First-principles data

Compound & Space group & Case & Method & Remark & Result \\
\hline
zincblende zinc sulphide & F-43m & sodium-vacancy pair (Na$_\text{Zn}$–Vac$_\text{Zn}$), charge -1, atom: Na with 5 S at 2.61 to 2.89 Å and 2 Zn at 2.97 Å, part of the defect & r2SCAN ΔSCF & such values missed their lab check, which had only other elements & core-level Na 1s binding-energy shift (relative to Na on Zn's site at charge -1) 0.89 eV; initial-state part of the Na 1s shift (relative to Na on Zn's site at charge -1) 0.75 eV; final-state (screening) part of the Na 1s shift (relative to Na on Zn's site at charge -1) 0.14 eV \\
zincblende cadmium telluride & - & sodium-hydrogen pair (Na$_\text{Cd}$–H$_\text{i}$), charge 0, atom: Na with 6 Te at 2.98 to 3.62 Å and 3 Cd at 3.28 Å, part of the defect & PBEsol ΔSCF on r2SCAN geometries & such values missed their lab check, which had only other elements & core-level Na 1s binding-energy shift (relative to Na on Cd's site at charge -1) 0.97 eV \\